Computed values

| formula | symmetry | system | theory | remark | result |
|---|---|---|---|---|---|
| Si on Sn's site in free-standing monolayer SnS (puckered) | - | - | dielectric-dependent range-separated hybrid r²SCAN | the same atoms are lower as another defect; such values missed their lab check | (2+/+) thermodynamic transition level above the valence band edge 0.50 eV; (2+/+) thermodynamic transition level below the conduction band edge 2.59 eV; (+2/+1) charge transition level relative to the vacuum level -5.18 eV; (+/0) thermodynamic transition level above the valence band edge 1.10 eV; (+/0) thermodynamic transition level below the conduction band edge 1.98 eV; (+1/0) charge transition level relative to the vacuum level -4.57 eV |
| α-cristobalite SiO2(101) with 4.9 OCH3 per nm² | - | recoil ejection of O from the surface, kick along the outward normal to the O atom, which has 2 O-Si bonds to the surface and lies 3.31 Å below the highest atom, 1.63 nm² cell at 0 K, one trajectory after a recoil of 12.02 eV | r²SCAN molecular dynamics | - | maximum restoring force on the O atom 8.16 eV/Å; displacement of O along the outward surface normal at the maximum restoring force 0.98 Å; polar emission angle as the O comes clear of the surface 21 °; E<sub>∥</sub> of O as it clears the surface 0.07 eV; total kinetic energy of the slab atoms at the moment the O comes clear 1.32 eV; largest displacement of any substrate atom when the oxygen atom breaks free of the surface 2.52 Å |
| c-boron arsenide | - | As<sub>B</sub>-Be<sub>B</sub> complex, energetically preferred configuration in each charge state | HSE06 | not checked against measurements | thermodynamic transition level ε(+1/0) relative to the valence band maximum at a hydrostatic volumetric strain of -1.5% 1.211 eV; thermodynamic transition level ε(+1/0) relative to the valence band maximum at a hydrostatic volumetric strain of +1.5% 1.191 eV; (+1/0) transition level above the valence band maximum under -2% biaxial (001) in-plane strain, for the lowest-energy orientation 1.084 eV; (+1/0) transition level above the valence band maximum under +2% biaxial (001) in-plane strain, for the lowest-energy orientation 0.957 eV; (+1/0) charge transition level above the VBM at -1% strain under uniaxial stress along [110], most favorable defect orientation 1.119 eV; (+1/0) charge transition level above the VBM at +1% strain under uniaxial stress along [110], most favorable defect orientation 1.125 eV |
| ferroelectric orthorhombic HfO<sub>2</sub> (space group Pca21) with 1.56% of the anion sites occupied by N and 1.56% by H | - | Hf<sub>32</sub>O<sub>62</sub>NH periodic cell, no epitaxial constraint, relaxed lattice | PBEsol | not checked against measurements | Hill-averaged bulk modulus 222 GPa; isotropic aggregate shear modulus, (G<sub>V</sub> + G<sub>R</sub>)/2 112 GPa |
| hydroxylated bixbyite In2O3(111), with 3.4 bridging OH per nm² | - | C atom (in C2F3O2; bonded to 2 O and C) of the adsorbed product of the step OH* + CF3COOH → O2CCF3* + H2O, coverage 0.56 per nm² | PBEsol ΔSCF on r²SCAN+rVV10 geometries | its lab check passed, but had no case like this; the product may have lower forms; less sure, as electrons probably drifted into a level that the hole pulls down | C 1s binding energy (referenced to the vacuum level of the adsorbate-free surface, calibrated to one measured line) 293.17 eV |
| baddeleyite-type hafnia | - | Nb<sub>Hf</sub>-F<sub>i</sub> complex, charge 0, atom: F with 3 Hf at 2.14 to 2.46 Å and 6 O at 2.26 to 2.57 Å, part of the defect | PBEsol ΔSCF on r²SCAN geometries | such values missed their lab check, which had only other elements | F 1s XPS chemical shift vs. F on the O site (q = +1) -1.90 eV |
| monoclinic HfO<sub>2</sub>(010) film contacted on both sides by Mo(110) | - | Hf atom (bonded to 6 O at 2.08 to 2.38 Å; 3.9 Å from the defect's centre; 2.8 Å into the monoclinic HfO2(010) from the electrode's outer plane) at H on O's site (1.8 Å into the monoclinic HfO2(010) from the electrode's outer plane) in a stack | PBEsol ΔSCF on r²SCAN geometries | atoms' shifts narrowly missed their lab check; one small model of the interface; atoms move off their sites; without the defect, a final state screened by an electron from the metal, up to 1 eV under the poorly screened one; a final state screened by an electron from the metal, up to 1 eV under the poorly screened one; the frozen core made Hf's shifts 21% too large in test molecules | Hf 4f BE shift vs. the same atom without the defect -0.36 eV; Hf 4f ΔBE, initial-state part (with defect minus without, same atom) -0.15 eV; final-state contribution to the Hf 4f core-level shift relative to the same atom without the defect -0.21 eV |
| restructured form of amorphous Al<sub>2</sub>O<sub>3</sub> with F | - | one impact of a neutral 35 eV Ar atom, normal incidence, aimed 0.1 Å from the highest Al atom, on a line passing 0.84 Å from an F 1.3 Å above the top and 0.10 Å from an Al at the top, slab at 0 K | PBEsol on r²SCAN geometries | not checked against measurements; one trajectory, not a mean; a learned potential made the glass | ΔE from the pre-impact slab and free projectile to the relaxed slab and everything that left it, at rest 1.08 eV |
| amorphous InGaO_x (In/Ga = 2/1) | - | O atom (bonded to 3 In and 1 Ga; 2.85 Å from the defect) at interstitial H (charge -1; as H on metal; nearest metals In at 1.8 Å, In at 2.0 Å, Ga at 2.7 Å, In at 3.5 Å and In at 3.6 Å) | r2SCAN | not checked against measurements; a learned potential made the glass; usually not the lowest form at this charge; includes a lasting rearrangement of the glass; without the cell's charged background, about 0.2 eV higher per unit of positive charge; with the core hole its sign may differ | initial-state O 1s core-level shift (CLS) from the mean O binding energy in the defect-free film 0.22 eV; initial-state ΔBE(O 1s) vs. the same atom without the defect 0.04 eV |
| H transfer from H<sub>2</sub>O<sub>2</sub>* to iPr-amd* to form HiPr-amd* and OOH* on Co(0001) | - | HiPr-amd: N,N'-diisopropylacetamidine, iPr-amd: N,N'-diisopropylacetamidinate | harmonic transition-state theory on r²SCAN+rVV10//rev-vdW-DF2 | the same calculation in rev-vdW-DF2 missed its lab check on barriers; the path may rise further; only an estimate, as no saddle converged; a reactant or product has no intact minimum; further bonds break past the saddle | log10 of the site-normalized forward rate constant in s⁻¹ at unit coverages, 200 °C 8.0; log10 of the site-normalized forward rate constant in s⁻¹ at unit coverages, 300 °C 8.4; log10 of the site-normalized forward rate constant in s⁻¹ at unit coverages, 400 °C 8.7 |
| reaction NH<sub>3</sub>* + F* → NH<sub>2</sub>* + HF* on the Al/Ru-terminated RuAl(110) surface | - | - | rev-vdW-DF2 | this method missed its lab check | E<sub>TS</sub> − E<sub>IS</sub>, with the reactants adsorbed separately as the initial state 1.28 eV |
| first intermediate in the aqueous oxidation of the Si-Si bond of Si(OH)F-Si on an edge of a ten-atom cage cut from silicon and capped with H, as on a (100) face (a cluster model of silicon) by peracetic acid with HF | - | 3 further explicit waters, etchant at 1 mol/L, its parts already together, multistep oxidation; at this point: adduct | B3LYP-D4/C-PCM | - | Si-Si bond distance (bond to the leaving group) 2.372 Å |
| cubic trinickel silicide | Pm-3m | antisite disorder, S = 0.74, where S = 1 is full order and S = 0 a random alloy, magnetic moments started ferromagnetic | PBEsol | - | d<sub>min</sub>(Si–Si) 2.46 Å; minimum Si–Ni nearest-neighbor distance 2.25 Å; d<sub>min</sub>(Ni–Ni) 2.37 Å |
| one Re atom on free-standing single-layer h-BN with an SW (55-77) defect | - | - | RPBE on r²SCAN+rVV10 geometries | not checked against measurements | energy barrier for penetration through the sheet from above, measured from the landing site 2.83 eV; permeation barrier through the sheet from the lower side, relative to the adsorption site where the atom lands 2.83 eV |
| reaction Ir(MeCp)(cod)* + O* → Ir(cyclo[C(CH2)CHCHCHCH])(cod)* + OH* on Ir(111) precovered with 5.0 O per nm² | - | 1.61 nm² cell, cod: 1,5-cyclooctadiene | rev-vdW-DF2 | this method missed its lab check on clean surfaces' barriers | E<sub>TS</sub> − E<sub>IS</sub>, with the reactants adsorbed separately as the initial state 1.44 eV |
| OH⁻-induced splitting of SiH<sub>2</sub>(GeH<sub>3</sub>)-GeH<sub>3</sub> (SiGe model cluster) at its Si–Ge bond under aqueous conditions | - | 1 extra explicit H2O, etchant concentration 1 mol/L, stepwise via adduct | ωB97M-V/C-PCM//B3LYP-D4 | this method missed its lab check; with so few waters the barrier may be far off; ωB97M-V's barriers for Ge and SiGe are far above those from measured etch rates | ΔG‡ at 25 °C (maximum rise in G from the reactants or any prior minimum) 31.7 kJ mol⁻¹; lg(k/s⁻¹) per bond from Eyring theory at 25 °C and c(etchant) = 1 mol/L 7.2 |
| out-diffusion of oxygen at the stepped (211) surface of rhodium | - | initial state: most stable site 2.15–4.3 Å deep, final state: most stable subsurface site down to 2.15 Å, moving atom: the most weakly adsorbed of 4 O per cell (5.6 nm⁻²), others remain adsorbed | r²SCAN+rVV10 on rescaled rev-vdW-DF2 geometries | not checked against measurements; the slab may have a lower magnetic state | overall activation energy (no ZPE) 1.19 eV |
| single Zr atom on free-standing monolayer 1H-MoSe<sub>2</sub> with a V_MoSe6 vacancy complex (one Mo and its six Se neighbours missing) | - | adsorption site, 74-atom periodic sheet | HSE06+rVV10 on r²SCAN+rVV10 geometries | - | absolute HOMO level on the vacuum scale, atom side -5.72 eV; LUMO energy relative to the vacuum level on the atom's side -5.25 eV |
| Ni(111) with 1.2×10¹⁴ Br/cm² on its terrace | - | etch step *Ni + *Br → NiBr(g) (the Ni is an adatom, and takes Br from the terrace), lateral cell area of 0.83 nm² | RPBE//r²SCAN+rVV10 | not checked against measurements | energy barrier 0.17 eV; reverse activation barrier relative to the adsorbed products 0.33 eV |
| hydroxylated wurtzite ZnO(0001), with 5.6 bridging OH per nm² | - | surface O atom (bonded to 2 H and Zn; donating an H bond to I, donating an H bond to O; 0.6 Å above the adsorbate-free surface's top heavy atom) beside reacted SiH2I2 (split into SiH2 (on O) and 2 × I (on Zn)), coverage 0.92 per nm² | r²SCAN+rVV10 | the slab has an unscreened polarization field; other products may be lower | minimum O–H bond length 0.96 Å; maximum O–H bond length 1.00 Å; O–Zn bond length 2.03 Å; H···acceptor distance of the hydrogen bond donated to I 2.86 Å; H···acceptor distance of the hydrogen bond donated to O 1.66 Å |
| beta-gallium(III) oxide | C2/m | Pt<sub>Ga</sub>, charge +1, on the Ga site with 6 O at 1.94 to 2.07 Å, atom: O with 2 Ga at 1.86 to 1.97 Å and 1 Pt at 2.01 Å, 2.0 Å from the defect | r2SCAN | - | QTAIM atomic charge of O in the ground state -1.12 e; change in O Bader charge relative to the perfect crystal 0.18 e |
| Ru(0001), with a quarter layer of O in hcp hollows (2×2) | - | surface Ru atom (bonded to 9 Ru, and to Cl of the adsorbate; 1.2 Å below the adsorbate-free surface's top heavy atom; one of 4 alike) beside reacted WCl6 (split into Cl4W (on O and Ru) and 2 × Cl (on Ru)), coverage 0.99 per nm² | PBEsol ΔSCF on r²SCAN+rVV10 geometries | its lab check passed, but had no case like this; other products may be lower | Ru 3d5/2 core-level binding energy relative to E<sub>F</sub> (calibrated against one experimental peak) 279.63 eV; Ru 3d5/2 binding energy shift relative to the substrate peak -0.36 eV |
| rhombohedral yttrium oxyfluoride | R-3m | Be<sub>Y</sub>, chemical potentials referenced to the elemental phases | rev-vdW-DF2 with HSE06 band edges | not checked against measurements | formation energy ΔE<sub>f</sub> with the Fermi level at the center of the bandgap 4.97 eV; defect charge state q (E<sub>F</sub> at midgap) -1 e |
| amorphous GaZnO_x (Ga/Zn = 1/1) | - | O atom (bonded to 1 Ga and 2 Zn; 3.28 Å from the defect) at an O vacancy holding one H (charge +1; as H on metal; the missing O was bonded to 1 Ga and 3 Zn; nearest metals Zn at 1.9 Å, Zn at 1.9 Å, Ga at 2.0 Å, Zn at 2.4 Å and Zn at 3.7 Å) | r2SCAN | not checked against measurements; a learned potential made the glass; without the cell's charged background, about 0.2 eV higher per unit of positive charge; with the core hole its sign may differ | initial-state O 1s core-level shift (CLS) from the mean O binding energy in the defect-free film -0.53 eV; initial-state ΔBE(O 1s) vs. the same atom without the defect 0.17 eV |
| reaction of the SiCN model cluster Si(CH<sub>2</sub>SiH<sub>3</sub>)(OH)<sub>2</sub>-NHSiH<sub>3</sub> with OH⁻ and N(CH<sub>3</sub>)<sub>4</sub>⁺ in water that breaks the Si–N bond | - | 1 M pre-complexed etchant, +3 explicit H2O, associative route | ωB97M-V/SMD//B3LYP-D4 | this method missed its lab check | relative electronic energy of the pre-reactive complex (separated reactants set to zero) -82.9 kJ mol⁻¹; ΔE<sub>elec</sub> of TS1 (Si-O formation) vs. separated reactants -31.8 kJ mol⁻¹; relative electronic energy of the first intermediate (adduct, separated reactants = 0) -64.1 kJ mol⁻¹; ΔE(TS2, H transfer) relative to separated reactants -23.1 kJ mol⁻¹; electronic energy of the adduct intermediate IM2 with respect to the separated reactants -35.0 kJ mol⁻¹; electronic energy of TS3 (Si-N bond cleavage) relative to the separated reactants -31.9 kJ mol⁻¹ |
| cubic Al<sub>8</sub>SbAs<sub>7</sub> | F-43m | K<sub>i</sub>, ordered alloy | r²SCAN with HSE06 band edges | a lower state may be missing | most positive stable charge state 1 e; minimum stable charge state 0.00 e |
| amorphous In-Ga-Zn oxide (In:Ga:Zn = 2:1:3) | - | O atom (neighbours Ga at 1.86 Å (which has 4 O), Zn at 1.96 Å (4 O), Zn at 2.05 Å (4 O), In at 2.26 Å (6 O)), defect-free, quenched sample 3 | HSE06 ΔSCF on r²SCAN geometries | not checked against measurements; a learned potential made the glass | O 1s BE shift vs. mean O BE of the defect-free film 0.62 eV |
| monoclinic ZrO2 | P21/c | Au on Zr's site, charge 0, spin 1/2, about C1 symmetry, nucleus: Zr with 7 O at 2.06 to 2.25 Å, 4.77 Å from the atom with the most spin | HSE06 | this charge is never the stable one; the isotropic part lacks core polarization | ⁹¹Zr dipolar hyperfine term T (A∥ = a<sub>iso</sub> + 2T) -0.51 MHz |
| tetragonal MgZnSe<sub>2</sub> | P-4m2 | Mn<sub>Zn</sub>, atomically ordered alloy, each species in equilibrium with its pure elemental phase | rev-vdW-DF2 with HSE06 band edges | not checked against measurements | formation energy ΔE<sub>f</sub> with the Fermi level at the center of the bandgap 0.51 eV; defect charge state q (E<sub>F</sub> at midgap) 0.00 e |
| gaseous Cu(Me-amd)2 | - | name: bis(N,N'-dimethylacetamidinato)copper | G0W0@ωB97X-D3(BJ)//ωB97X-D3(BJ) | not checked against measurements | binding energy of occupied level 1, counted from the highest, with levels of like energy grouped 7.2 eV; binding energy of occupied level 2, counted from the highest, with levels of like energy grouped 7.4 eV; binding energy of occupied level 3, counted from the highest, with levels of like energy grouped 7.4 eV; binding energy of occupied level 4, counted from the highest, with levels of like energy grouped 7.9 eV; binding energy of occupied level 5, counted from the highest, with levels of like energy grouped 9.3 eV; binding energy of occupied level 6, counted from the highest, with levels of like energy grouped 9.6 eV |
| hydrogen-free a-SiOC containing 9 at.% carbon (Si<sub>42</sub>C<sub>10</sub>O<sub>64</sub> cell) | - | reaction Si-C + H2S → Si-SH + H-C of one molecule with one Si-C bond, at one 2.05 Å Si–C bond selected for a low transition-state energy, attacked Si coordinated by 2 O and 2 C, leaving C by 4 Si at 100°, 101° and 113° to that bond | PBE0-D3(BJ) on r²SCAN+rVV10 geometries | the glass is a bond-switching model | calculated E<sub>g</sub>(Γ) before the molecule arrives 6.71 eV; calculated reactant-state energy gap of the cell at the Gamma point (molecule alongside) 5.54 eV; calculated E<sub>g</sub>(Γ) at the transition state 4.73 eV; calculated supercell band gap at Γ in the product state 5.80 eV |
| the reaction CHCCH* → CHC* + CH* on Hf/N-terminated HfN(100) | - | - | harmonic transition-state theory on rev-vdW-DF2 | this method missed its lab check on barriers; the saddle is mainly another motion than the bond's breaking | log₁₀ of the forward rate constant k<sub>f</sub> (s⁻¹) at 200 °C -11.4; log₁₀ of the forward rate constant k<sub>f</sub> (s⁻¹) at 300 °C -7.1; log₁₀ of the forward rate constant k<sub>f</sub> (s⁻¹) at 400 °C -4.1; log10 of the reverse rate constant in s⁻¹ at 300 °C, per site at unit coverages 4.5 |